DFT results

| compound | symmetry | case | theory | result |
|---|---|---|---|---|
| MoW2S6 | P3m1, no. 156 | +3% (0001) biaxial strain | r²SCAN+D3(BJ) | strain energy per atom 28.95 meV/atom; mean in-plane stress σ_∥ (positive = tensile) 8.263 GPa |
| Bi2TiS6 | Fdd2, no. 43 | +1.5% (001) biaxial strain | PBE | strain energy per atom 0.671 meV/atom; mean in-plane stress σ_∥ (positive = tensile) 0.196 GPa |
| Al2Ni9Ge | P4/mmm, no. 123 | biaxially strained by +2.25% in the (100) plane, cell otherwise fixed | SevenNet-l3i5 (machine-learned potential) | strain energy per atom 13.99 meV/atom; mean in-plane stress σ_∥ (positive = tensile) 8.361 GPa |
| rutile titanium dioxide | P42/mnm, no. 136 | -1% axial strain in the [001] direction | PET-OMAD-S (machine-learned potential) | strain energy per atom 1.223 meV/atom; uniaxial stress (+ tensile, − compressive) -3.732 GPa |
| zircon-type yttrium orthovanadate | - | uniaxially strained by +3% along [110], zero transverse strain | PBEsol | strain energy per atom 5.317 meV/atom; uniaxial stress (+ tensile, − compressive) 4.585 GPa |
| PtPdSi2 | Pmn21, no. 31 | +3% (001) biaxial strain | PET-OMAD-S (machine-learned potential) | strain energy per atom 18.02 meV/atom; mean in-plane stress σ_∥ (positive = tensile) 6.425 GPa |
| Ca5As3H | P63/mcm, no. 193 | +1% (0001) biaxial strain | MACE-MPA-0+D3(BJ) (machine-learned potential) | strain energy per atom 2.011 meV/atom; mean in-plane stress σ_∥ (positive = tensile) 1.417 GPa |
| zinc sulphide | P63mc, no. 186 | -0.75% axial strain in the [0001] direction | Stillinger-Weber (force field) | strain energy per atom 0.232 meV/atom; uniaxial stress (+ tensile, − compressive) -0.429 GPa |
| wurtzite CdO | P63mc | +2% biaxial strain in the (11-20) plane | PBEsol | strain energy per atom 3.044 meV/atom; mean in-plane stress σ_∥ (positive = tensile) 1.683 GPa |
| GeBi2Te4 | - | two-dimensional crystal, biaxial in-plane strain ε = +1.5% | LDA | strain energy per atom 3.534 meV/atom; average in-plane stress (tensile positive) 1.640 N/m |
| InBNP | P3m1 | -2.4% biaxial strain in the (0001) plane | PBEsol | strain energy per atom 16.25 meV/atom; mean in-plane stress σ_∥ (positive = tensile) -8.108 GPa |
| In6ZrBa | P4/mmm, no. 123 | +1% axial strain in the [001] direction | PET-MAD-S 1.6 (machine-learned potential) | strain energy per atom 0.457 meV/atom; uniaxial stress (+ tensile, − compressive) 0.584 GPa |
| cubic aluminum antimonide | - | -2% axial strain in the [111] direction | PBE | strain energy per atom 3.383 meV/atom; uniaxial stress (+ tensile, − compressive) -1.773 GPa |
| SnGeTe2 | Cm, no. 8 | +0.75% (001) biaxial strain | PBE | strain energy per atom 0.517 meV/atom; mean in-plane stress σ_∥ (positive = tensile) 0.353 GPa |
| hexagonal close-packed nickel | - | -2.4% (11-20) biaxial strain | ADP (force field) | strain energy per atom 10.30 meV/atom; mean in-plane stress σ_∥ (positive = tensile) -6.042 GPa |
| GeSiO4 | P21/c, no. 14 | -0.75% axial strain in the [001] direction | PET-OMAD-S (machine-learned potential) | strain energy per atom 0.480 meV/atom; uniaxial stress (+ tensile, − compressive) -2.414 GPa |
| FeCsS2 | Immm, no. 71 | biaxially strained by +3% in the (001) plane, cell otherwise fixed | SevenNet-0 (machine-learned potential) | strain energy per atom 5.876 meV/atom; mean in-plane stress σ_∥ (positive = tensile) 0.958 GPa |
| β-copper(I) chloride | - | +1.5% (0001) biaxial strain | PET-OMat-S (machine-learned potential) | strain energy per atom 1.657 meV/atom; mean in-plane stress σ_∥ (positive = tensile) 0.967 GPa |
| GaInSb2 | P3m1, no. 156 | -3% (0001) biaxial strain | PET-OMat-S (machine-learned potential) | strain energy per atom 17.26 meV/atom; mean in-plane stress σ_∥ (positive = tensile) -2.849 GPa |
| Hf2ZnMgO6 | R3, no. 146 | -1.6% (0001) biaxial strain | PBEsol | strain energy per atom 7.388 meV/atom; mean in-plane stress σ_∥ (positive = tensile) -6.328 GPa |
| Co4WTi | F-43m, no. 216 | -1% axial strain in the [110] direction | MACE-MPA-0 (machine-learned potential) | strain energy per atom 0.860 meV/atom; uniaxial stress (+ tensile, − compressive) -2.255 GPa |
| Au5Sb | R32, no. 155 | -1.6% (0001) biaxial strain | PET-OMat-S (machine-learned potential) | strain energy per atom 2.314 meV/atom; mean in-plane stress σ_∥ (positive = tensile) -1.476 GPa |
| GeSiCSn | R3m | +4.5% shear strain between [1-100] and [11-20] | PET-OMAD-S (machine-learned potential) | strain energy per atom 7.095 meV/atom; shearing stress 2.741 GPa |
| wurtzite SiGe | - | -1% axial strain in the [1-100] direction | LDA | strain energy per atom 1.069 meV/atom; uniaxial stress (+ tensile, − compressive) -1.667 GPa |
| monoclinic Ni4B3 | - | +1.5% (100) biaxial strain | PET-OMAD-S (machine-learned potential) | strain energy per atom 3.705 meV/atom; mean in-plane stress σ_∥ (positive = tensile) 4.646 GPa |
| δ′-dititanium nitride | I41/amd, no. 141 | -0.8% (001) biaxial strain | GFN1-xTB (tight binding) | strain energy per atom 0.917 meV/atom; mean in-plane stress σ_∥ (positive = tensile) -1.825 GPa |
| Nb2WMoS6Se2 | - | sheet, +1.5% biaxial strain in its plane | PET-OMat-S (machine-learned potential) | strain energy per atom 5.391 meV/atom; average in-plane stress (tensile positive) 1.790 N/m |
| WMo3S5Se3 | Pm | +4.5% shear strain between [010] and [001] | PBE+D3(BJ) | strain energy per atom 2.356 meV/atom; shearing stress 0.857 GPa |
| Pb4Sb2S5Te2 | R-3m, no. 166 | uniaxially strained by -2.4% along [1-100], zero transverse strain | vdW-DF-cx | strain energy per atom 4.871 meV/atom; uniaxial stress (+ tensile, − compressive) -2.378 GPa |
| Pb4S2SeTe | Cmmm | -2% uniaxial strain along [010] | PBE | strain energy per atom 4.793 meV/atom; uniaxial stress (+ tensile, − compressive) -2.624 GPa |
| SnPbSTe | R3m, no. 160 | -1.2% (0001) biaxial strain | PBE | strain energy per atom 1.847 meV/atom; mean in-plane stress σ_∥ (positive = tensile) -0.831 GPa |
| Ti2NiCoO6 | R3, no. 146 | +1.5% axial strain in the [0001] direction | rigid-ion Morse (force field) | strain energy per atom 1.764 meV/atom; uniaxial stress (+ tensile, − compressive) 3.564 GPa |